Simulation summary

Formula	Symmetry	Theory	Formation energy [eV per atom]
SiSe	Pmna, #53	r2SCAN	-0.33
W₃B₂	Fddd, #70	r2SCAN	-0.27